Calculated properties

| Formula | Symmetry | System | Method | Calculated Eg [eV] | lab value |
|---|---|---|---|---|---|
| hexagonal W2Ta3N5 | P-6m2 | same cell size and shape as Ta3Nb2N5 | HSE06 | 0.00 | - |
| MgCu2In2S5 | Cm | +3% biaxial strain in the (010) plane | HSE06 | 1.10 | - |
| cubic KRbLiAs | F-43m | - | PBEsol | 0.00 | - |
| Zr2Fe2Al | Immm | +1.5% uniaxial strain along [100] | revTPSS | 0.00 | - |
| BeAg2SnTe4 | I-42m | +0.75% shear strain between [100] and [001] | r2SCAN | 0.00 | - |
| tetragonal CuNa2PS4 | I-42m | - | GW (G₀W₀@HSE06) | 3.17 | - |
| monoclinic Ti2HfN2 | C2/m | - | HSE06 | 0.00 | - |
| rock salt sodium bromide | Fm-3m | - | GW (G₀W₀@PBEsol) | 6.68 | band gap 7.5 eV (NaCl structure, approximate value) |